Simulation summary

formula & symmetry & system & functional & ionization energy [eV] \\
\hline
hexagonal YScCTe & P6_3mc & (11-20) slab, 9.2 Å slab & DFT-PBEsol & 4.14 \\